First-principles data

monoclinic Bi14O20(SO4) (Cm), beryllium replacing bismuth (BeBi) by the study of a defect (r²SCAN, against HSE06's band edges) => ΔEf of the defect at midgap under optimal growth conditions for its formation 1.43 eV
orthorhombic NiRh2 (Immm) by DFT-r2SCAN => net spin moment 0.56 μ_B/atom
LiGaSe2 (Pna21), (120) surface by DFT-r2SCAN => surface energy γ 0.43 J m⁻²
monoclinic Mg5ZnO6 (C2/m) by DFT-r2SCAN => volume per atom 9.3 A^3/atom